The (001) surface of Pb2STe (C2/m) (21.5 Å film) was studied in DFT (LDA), where its VBM depth below vacuum equals 4.36 eV. The (010) surface of TiAlV2C4 (C2/m) (4.4 Å film) was studied in DFT-r2SCAN (remark: doubtful: the cells may differ in a second way, such as a distortion that only some of them made, so their differences needn't come from the stated change), where its distance between the top and bottom atomic planes of the slab equals 3.433 angstrom. Within BEEF-vdW, the (100) surface of AuAg2SiSe4 (I-42m) (5.8 Å film) is found to have an electron work function of 6.01 eV. Within DFT-PBEsol, AgCu5Zn4 (P4/mmm) is found to have a cell volume per atom of 12.6 Å³/atom. P_Se in Cd3ZnS2Se2 (Cmm2) (1 in 8) was studied in DFT-r2SCAN, where its cell parameter a equals 8.244 angstrom, its unit cell dimension b equals 8.327 angstrom, its c-axis lattice parameter equals 5.885 angstrom, its mean dopant-site bond length (CN = 4) equals 2.455 angstrom and its volume change per atom equals -0.790 %. Mg3Ag4Al (I4/mmm) was studied in DFT (LDA), where its mean density of states in a window of roughly ±0.4 eV centred on E_F equals 0.245 states/eV per atom. V_Bi (q = 0) (next to 1 As and 6 S) in Bi3AsS3 (P2_1/m) (28-atom cell) was studied in DFT-HSE06, where its theoretical largest spacing between adjacent energy levels near the Fermi level equals 0.818 eV and its theoretical HOMO-LUMO gap equals 0.000 eV. Within MACE-MPA-0+D3(BJ) (machine-learned potential), a 2D form of PbZnTe2 (R3m) (3 layers) is found to have a cleavage energy E_cl of 0.33 J m⁻². Within DFT-HSE06, the (11-20) surface of CoCu2 (P-6m2) (7.4 Å film) (remark: doubtful: it includes the strain energy of another functional's geometry) is found to have a surface energy per unit area of 1.56 J m⁻². Bi substituting for Sn in Si2GeSn (Imm2) (1 in 8) was studied in DFT-PBEsol, where its mean density of states in a window of roughly ±0.4 eV centred on E_F equals 0.179 states/eV per atom. Within DFT-PBEsol, the (11-20) surface of LaAuGe (P-6m2) (6.6 Å film) is found to have a surface energy per unit area of 1.22 J m⁻². L12 VRh3 was studied in OFR2, where its mean density of states in a window of roughly ±0.4 eV centred on E_F equals 0.721 states/eV per atom. The (110) surface of Au4Si (C222_1) (14.0 Å film) was studied in DFT-r2SCAN, where its surface energy per unit area equals 0.89 J m⁻². Within DFT-PBEsol, the (110) surface of MgScRhPd (F-43m) (4.5 Å film) is found to have a theoretical bandgap energy of 0.00 eV. The (110) surface of LaGa4Al (Cmcm) (4.3 Å film) was studied in DFT-r2SCAN, where its mean NN distance equals 2.625 angstrom, its distance between the top and bottom atomic planes of the slab equals 2.852 angstrom and its min. internuclear distance equals 2.445 angstrom. The (100) surface of BaLaNO (Pca21) (11.1 Å film) was studied in DFT-HSE06, where its mean NN distance equals 2.359 angstrom, its distance between the top and bottom atomic planes of the slab equals 8.644 angstrom and its min. internuclear distance equals 2.151 angstrom.